* Sc3Ag2Ga4 (C2/m): r2SCAN meta-GGA elastic modulus c11 159 GPa, elastic modulus c12 67.4 GPa, elastic modulus c13 49.4 GPa, elastic modulus c22 181 GPa, elastic modulus c23 55.9 GPa, elastic modulus c33 158 GPa
* Gd3CuO6 (P-1): r²SCAN shifted to the HSE06 gap theoretical absorption onset relative to the band gap 0.42 eV, photon energy hν at the 10 per micron onset of direct absorption 2.83 eV, absorption coefficient at 589 nm from direct transitions 0.00 per μm, photovoltaic efficiency limit of a 0.5 μm film from direct optical transitions 9.0 %
* EuBe3O4 (P-62c): r2SCAN meta-GGA density of states effective mass for electrons 0.39 m_e, Nc at 300 K 6.1e+18 cm⁻³, energy of the next same-spin conduction band above the lowest conduction band 0.43 eV, separation between Ec↑ and Ec↓ 0.17 eV, spacing between the uppermost valence band and the next one of like spin 0.00 eV
* Rb3SrNi2F9 (P-3m1): r²SCAN+U electron effective mass m* 22.00 m_e